Calculated properties

At the LDA on r²SCAN+rVV10 geometries level, (111)-oriented polar orthorhombic HfO$_2$ (space group Pca2_1) between short-circuited (0001)-oriented ruthenium electrodes (6 cation planes thick, hcp Ru strained to fit the film, abrupt single-domain model, polarization counted from cubic fluorite, with 1/2 O added for each outermost cation at its top interface, at the top electrode) (remark: the same calculation in r2SCAN+rVV10 missed its lab check; includes any change in the interface's bonding) shows a Δφ$_{Bn}$ on switching P from pointing toward the electrode to pointing away from it of -0.11 eV. At the binary-encounter-Bethe (BEB) theory on G0W0 levels//ωB97X-D3(BJ) level, gaseous Mo(NtBu)(OH)2 (name: (tert-butylimido)dihydroxomolybdenum) (remark: not checked against measurements; a ground state's spin is unsure) shows a maximum total ionisation cross section by electron impact of 23.8 Å² and a position of the maximum in the electron ionisation cross-section of 76 eV. At the PBEsol level, the band of the Si-N stretch of NH2 bonded to Si (2 modes per cell) at the reacting site after the step N-H* + Hf(NMe2)4 → N-Hf(NMe2)3* + HNMe2 on β-Si$_3$N$_4$(10$\bar{1}$0) surface terminated with 4.5 NH$_2$ and 4.5 NH per nm² (simulation cell of 1.3 nm²) (remark: not checked against measurements; the product may have lower forms; rough, from few k-points) shows an IR band intensity per simulation cell (sum over both field directions parallel to the surface) of 23 km/mol. At the one-shot HSE06 on r²SCAN+rVV10 orbitals and geometries level, a free-standing (001) film of 6 cation layers cut from polar orthorhombic (Pca21) Hf0.5Zr0.5O2 (polar axis c, Hf and Zr in alternate planes, 1×2 cell, with 2 × (OH⁻ added on the positive face and H⁺ added on the negative face), doped with 1 Zn for Hf and 1 O vacancy per 53 Å² cell, dopants in the outermost cation layer at the polarization's positive face) (remark: not checked against measurements; the doped film is only metastable; sensitive to the arrangement of H; the k-mesh can miss a band edge) shows an ionisation energy of the positively polarised face of 7.58 eV, an IP (P⁻ surface) of 6.57 eV, a χ (P⁺ surface) of 2.45 eV, an electron affinity (negative polarization face) of 1.44 eV and a computed VBM–CBM gap (counting any surface states) of 5.13 eV. At the ωB97M-V/SMD//B3LYP-D4 level, the second intermediate in the aqueous cleavage of the Si-O bond of Si(OH)2F-OH by F⁻ with NH4⁺ (3 further explicit waters, etchant at 1 mol/L, its parts already together, associative path; at this point: adduct) (remark: a structure keeps a stray imaginary mode) shows a bond order (Wiberg) of the Si–O linkage to the departing fragment of 0.40, an IAO net charge q(Si) of the central atom of 1.97 e and an IAO charge on the leaving O of -0.72 e. According to r²SCAN+rVV10, a free-standing (01-12) film of 8 cation layers cut from α (corundum, R-3c) Al2O3 (indexed on a 4.8 × 4.8 × 13.0 Å cell, with 1 × (3 O replaced by 2 N) on each face per 24 Å² cell) (remark: not checked against measurements) has an average bond length in cation layer 1 from the surface (averaged over both surfaces) of 1.820 Å, an average bond length in cation layer 2 from the surface (averaged over both surfaces) of 1.887 Å, an average bond length in cation layer 3 from the surface (averaged over both surfaces) of 1.909 Å and an average bond length in cation layer 4 from the surface (averaged over both surfaces) of 1.900 Å. At the r²SCAN+rVV10 on rescaled rev-vdW-DF2 geometries level, TiN(100) with Hf in place of one N atom 2.1 Å below the surface (hafnium relaxes away from the ideal site) (remark: the same calculation in rev-vdW-DF2 missed its lab check on pure metals; metastable, as a structure with a displaced host atom lies over 1 eV lower) shows a Hf-for-N substitution energy vs. solid Hf (Hf source) and NH$_3$(g) less 3/2 H$_2$ (N sink) of 12.26 eV and a seg. energy (ref. like site at depth 4.3 Å, negative favors this site) of 0.36 eV. At the RPBE level, Ta diffusion along the coincidence interface of Rh(111) with N-terminated TiN(111) (matched at 16:13 surface cells, rotated by 13.9°, TiN strained by -0.4% and -0.4%) (remark: the same calculation in r2SCAN missed its lab check; an idealized interface) shows a Ta–V pair migration energy along [$\bar{1}$01] (Rh sites) of 2.21 eV and a Ta–V pair migration energy along [1$\bar{2}$1] (Rh sites) of 2.21 eV. At the r²SCAN+rVV10 level, an unsupported (11$\bar{2}$0) film of hexagonal (P-3m1) La$_2$O$_3$, 8 cation layers thick (Miller indices referred to a 3.9 × 3.9 × 6.1 Å cell, 2 H$_2$O adsorbed per 41 Å² surface cell on each side) (remark: not checked against measurements) shows a CN_eff (cation layer 1 from the surface, two-face average) of 6.1, a CN_eff (cation layer 2 from the surface, two-face average) of 6.4, a CN_eff (cation layer 3 from the surface, two-face average) of 5.8 and a CN_eff (cation layer 4 from the surface, two-face average) of 5.9. According to HSE06, a Ge dangling bond with three Ge back-bonds in the near-interface region of Ge(001) covered by HfO$_2$ (0.7 Å into the Ge from interface 2, the lower (001) face of Ge against HfO2, total charge 0, reaction: Ge-H + H′2 → Ge-H′ + HH′) (remark: one path at one site in one model; an end point may not be fully relaxed; the path dips below its start; not checked against measurements) has an energy difference between final and initial states, E$_f$ − E$_i$ of 0.00 eV. At the r²SCAN level, a substitutional silver impurity at the zirconium site (Ag$_{Zr}$) in m-zirconium dioxide (total magnetic moment 1 μB for q = -2 and 0 μB for q = -3) shows a configuration-coordinate difference ΔQ between the q = -2 and q = -3 equilibrium geometries of 4.52 amu^½ Å and a ΔR$_{max}$ between charge states -2 and -3 of 0.40 Å. According to PBE0-D3(BJ)//ωB97X-D3(BJ), the reactant complex of the gas-phase protolysis Ru(OH)F4 + H2O → Ru(OH)2F3 + HF (quartet) (remark: not checked against measurements) has a H(298 K) − ΣH(free reactants, 298 K) of -111.8 kJ mol⁻¹. At the HSE06 level, Ga_Al near the Al$_2$O$_3$/GaN(0001) interface (4.9 Å into the amorphous Al2O3 from interface 2, the N face, (000-1), of GaN against Al2O3, at a site bonded to 5 O, Fermi level at the VBM of GaN, against α-Ga and fcc Al) (remark: one site in one model; includes a wider rearrangement of the stack; not converged with the cell's size; a hybrid's energy for a metal is a doubtful reference; not checked against measurements) shows an E$_f$ (q = -2) of 11.63 eV. According to HSE06 on r²SCAN geometries, an O atom (bonded to 3 In and 1 Zn; 3.37 Å from the defect) at an O vacancy holding one H (charge +1; as H on metal; the missing O was bonded to 2 In and 2 Zn; nearest metals Zn at 1.8 Å, Zn at 2.0 Å, In at 2.1 Å, In at 3.0 Å and In at 3.7 Å) in non-crystalline In-Zn oxide of metal composition In:Zn = 2:1 (remark: such values missed their lab check; a learned potential made the glass; includes a lasting rearrangement of the glass; the sign means little, as η is near 1) has a C_Q (e²qQ/h) of ¹⁷O of 2.01 MHz. According to LDA on r²SCAN+rVV10 geometries, a zero-bias junction of FE Hf$_{0.5}$Zr$_{0.5}$O$_2$(001) (Pca2_1) with Ti-terminated TiN(111) on both sides (8 cation planes thick, ordered alloy, rock-salt TiN strained to fit the film, abrupt single-domain model, polarization counted from cubic fluorite, with 1/2 O removed and 1/2 F added for each outermost cation at its top interface, polarized away from the top interface) (remark: not checked against measurements; the film became distorted at an interface; the reference film became distorted at an interface; includes any change in the interface's reconstruction) has an energy change from the stoichiometric interface (relative to O2 and F2 at 0 K, uncorrected) of 0.97 eV per O replaced. At the RPBE//rev-vdW-DF2 level, SiH2I adsorbed on Si-terminated PtSi(011) (axes b < a < c) precovered with 6.3 I per nm² (1.58 nm² cell) (remark: the same calculation in rev-vdW-DF2 missed its lab check on clean surfaces; the surface itself rearranges) shows a formation energy E$_f$ with respect to gaseous SiH$_4$, HI and H$_2$ of 0.75 eV and a change in adsorption energy relative to the clean surface (positive = weaker binding) of 1.97 eV. According to r²SCAN, O interstitial near the amorphous HfO$_2$/amorphous InGaZn$_4$O$_7$ interface (0.5 Å from interface 1 in a-InGaZn$_4$O$_7$, bonded to 2 O for q = +2 and to 2 Hf + 1 Zn for q = -2) (remark: one site in one model; a metastable level in HSE06; the glass itself may hold the carrier; the defect moves or rebonds away from this site; the same calculation in HSE06 missed its lab check) has a (0/-1) charge transition level above the VBM of amorphous InGaZn$_4$O$_7$ of 0.99 eV. According to r²SCAN molecular dynamics, the recoil ejection of H2O from the surface of a-HfO$_2$, initially bare, after adding HBr at 5.0 nm⁻² (4.162 eV of recoil energy imparted along the outward normal to the entire H$_2$O moiety, attached via 1 O–Hf bond with its O lying 3.60 Å beneath the topmost atom, 1.19 nm² simulation cell, 0 K, single run) (remark: may be off, as the trajectory didn't conserve energy well; a learned potential made the glass) has a potential energy change at 8.03 fs of 0.46 eV, a potential energy change at 17.26 fs of 1.56 eV, a potential energy change at 28.34 fs of 2.08 eV, a potential energy change at 46.98 fs of 2.23 eV, a potential energy change at 93.32 fs of 2.57 eV and a potential energy change at 120.32 fs of 2.27 eV. According to PBEsol (partly with r²SCAN force constants) + T-matrix and Boltzmann transport, a carbon interstitial (C$_{i}$) in zinc-blende boron phosphide (charge-neutral) (remark: the same calculation in r2SCAN missed its lab check; from a small supercell, whose images affect the defect strongly; the force constants are rough) has a defect concentration giving Δκ$_L$/κ$_L$,0 = −10% at room temperature of 7.1e+17 cm^-3 and a defect concentration giving Δκ$_L$/κ$_L$,0 = −50% at room temperature of 1.6e+19 cm^-3. At the G0W0@ωB97X-D3(BJ)//ωB97X-D3(BJ) level, gaseous TiClBr2 (name: dibromochlorotitanium) (remark: not checked against measurements) shows a binding energy of the occupied level numbered 1 from the HOMO, degenerate sets counted once of 9.6 eV, a binding energy of the occupied level numbered 2 from the HOMO, degenerate sets counted once of 11.0 eV, a binding energy of the occupied level numbered 3 from the HOMO, degenerate sets counted once of 11.5 eV, a binding energy of the occupied level numbered 4 from the HOMO, degenerate sets counted once of 11.5 eV, a binding energy of the occupied level numbered 5 from the HOMO, degenerate sets counted once of 11.7 eV and a binding energy of the occupied level numbered 6 from the HOMO, degenerate sets counted once of 12.2 eV. At the PBEsol level, a single nitrogen atom on the (100) face of rhodium (remark: not checked against measurements) shows an adatom binding energy relative to the free atom (negative = bound) of -6.252 eV. According to r²SCAN, an O atom (bonded to 2 Ga and 2 Zn; 3.91 Å from the defect) at interstitial H (charge -1; as a hydroxyl; nearest metals Zn at 2.3 Å, Zn at 2.5 Å, Zn at 2.6 Å, Zn at 2.6 Å and Ga at 2.8 Å) in non-crystalline Ga-Zn oxide of metal composition Ga:Zn = 1:1 (remark: such values missed their lab check; a learned potential made the glass; metals trap two of the electrons) has a C_Q (e²qQ/h) of ¹⁷O of 3.74 MHz and an electric field gradient asymmetry parameter of 0.67. According to TASK on r²SCAN geometries, heavily V-doped Si$_3$Ge (P-4m2) with 6.25% substitution on the Ge sublattice (7.5×10²⁰ cm⁻³) (ordered alloy, periodically repeated neutral dopants, lattice constants fixed at the undoped r2SCAN values, no SOC) (remark: not checked against measurements) has a shift due to doping of the lowest-lying minority-spin state of the split conduction band minimum (CBM) of -0.070 eV, a share of the minority-spin CBM spectral weight carried by the lowest split level of 53 %, a doping-induced conduction-band-edge shift ΔE$_c$ for the second-lowest split component (minority spin) of 0.330 eV and a CBM spectral weight in the second lowest of its split levels (minority spin) of 35 %. According to RPBE ΔSCF on r²SCAN+rVV10 geometries, a C atom (bonded to 2 H and 2 C; one of 2 alike) of intact adsorbed BuSH on bare NiSi(010), in the setting Pnma, whose b is the shortest axis (coverage 0.89 per nm²) (remark: its lab check passed, but had no case like this; the thin slab distorts; the surface is metastable, as it has a lower form; at best metastable, as a reacted form is lower; the hole is probably overscreened in this small cell) has a C 1s binding energy (referenced to the Fermi level, calibrated to one measured line) of 285.11 eV. At the PBEsol level, C diffusion along the coincidence interface of Ru(0001) with β-Si3N4(0001) (periodic interface cell with 25:3 surface cells, 30° between the lattices, Si$_3$N$_4$ strain 2.6% × 2.6%) (remark: the same calculation in r2SCAN missed its lab check; an idealized interface) shows an energy barrier for interstitial carbon migration parallel to [2$\bar{1}$$\bar{1}$0] of 1.59 eV and an energy barrier for interstitial carbon migration parallel to [01$\bar{1}$0] of 1.59 eV. At the LAK with a full core hole on r²SCAN geometries level, an O atom (neighbours Ga at 1.84 Å (which has 4 O), Ga at 1.86 Å (5 O), Zn at 1.92 Å (5 O)) in amorphous In-Ga-Zn oxide (In:Ga:Zn = 2:3:1) (defect-free, quenched sample 2, 1 eV broadening, energy scale calibrated to ZnO's measured peak) (remark: not checked against measurements; a learned potential made the glass) shows a cross section at the 1st of 3 maxima in the O K-edge NEXAFS spectrum of 0.95 Mb, a σ$_{peak}$ (O K-edge, 2nd of 3 peaks) of 0.96 Mb and an absolute height of the 3rd of 3 oxygen K-edge absorption peaks of 0.88 Mb. At the PBEsol ΔSCF on r²SCAN+rVV10 geometries level, a surface Ge atom (bonded to 3 Ge, and to Zr of the adsorbate; 0.3 Å below the adsorbate-free surface's top heavy atom) beside intact adsorbed ZrCl4 on bare Ge(100), with buckled dimers (p(2×2)) (coverage 0.78 per nm²) (remark: its lab check passed, but had no case like this; a 3p hole stands in for the 3d one) shows a Ge 3d5/2 core-level binding energy (CLBE, from the surface's pre-adsorption vacuum level, aligned to one measured peak) of 33.54 eV and a XPS chemical shift of Ge 3d5/2 from the substrate component of -0.29 eV. According to transition-state theory on HSE06-D3(BJ)//r²SCAN+rVV10 with a ωB97M-V cluster correction, the etch step (*O)3SiF + CHF3(g) → (*O)2SiF2 + *OCHF2 (CHF3 breaking the Si-O back bond) on amorphous SiO2 with 4.1 F per nm² (at the Si that starts bonded to F at 1.56, O at 1.61, O at 1.62 and O at 1.64 Å, whose 1.64 Å bond breaks, 1.45 nm² cell) (remark: r2SCAN+rVV10 missed its lab check on barriers; a lower path may exist; one patch of a glass that a learned potential made; one site of one small amorphous model; the surface is metastable, as it has a lower form) has a decadic logarithm of the barrier-crossing frequency per vacant site in s⁻¹ from the gas at 1 Torr and 25 °C of -44.5, a decadic logarithm of the barrier-crossing frequency per vacant site in s⁻¹ from the gas at 1 Torr and 250 °C of -24.5, a decadic logarithm of the barrier-crossing frequency per vacant site in s⁻¹ from the gas at 1 Torr and 600 °C of -13.7, a log₁₀ of the surface reaction rate constant k (s⁻¹) from the adsorbed state at 25 °C of -38.8, a log₁₀ of the surface reaction rate constant k (s⁻¹) from the adsorbed state at 250 °C of -17.0 and a log₁₀ of the surface reaction rate constant k (s⁻¹) from the adsorbed state at 600 °C of -5.3. At the r²SCAN molecular dynamics level, a recoiling N atom in BN (hexagonal BN structure, bonded to 3 B, 192-atom cell at 0 K, at r2SCAN+rVV10's lattice, kicked along [1 -0.27 -0.73 -0.74], 64° from pointing at a bonded neighbour, on a line that passes 0.7 Å from the B atom 4.0 Å ahead) shows a peak kinetic energy of any non-PKA atom (29.7 eV recoil) of 3.1 eV. According to PBEsol with a finer k-mesh on r²SCAN+rVV10 geometries, (001)-oriented polar orthorhombic HfO$_2$ (space group Pca2_1) between short-circuited (110)-oriented tungsten electrodes (8 cation planes thick, bcc W strained to fit the film, abrupt single-domain model, polarization counted from cubic fluorite, with 1 O added for each outermost cation at its top interface) (remark: not checked against measurements) has an E$_{up}$ − E$_{down}$ per unit area of 0.04 J/m². According to DD-PBE0 on HSE06 geometries, Sn on Ge's site next to a vacancy of Si in zinc-blende SiGe (space group F-43m) (an ordered alloy, charge 0, spin 1, about C3v symmetry, nucleus: Si with 4 Ge at 2.40 Å, 5.99 Å from the atom with the most spin, mean of 6 alike) (remark: the ground state is unsure; probably depends on the cell's size) has an atomic spin population (Voronoi partitioning) of 0.012 electrons. At the ωB97X-D3(BJ) level, the saddle point for the gas-phase GeCl$_4$ + (CH$_3$)$_3$CNH$_2$ → GeCl$_3$NHC(CH$_3$)$_3$ + HCl protonolysis reaction (along the singlet reaction coordinate) shows a modulus of the imaginary frequency ω‡ of 115 cm^-1 and a sum of Hirshfeld atomic charges Σq over the fragment from reactant 1 of -0.31 e.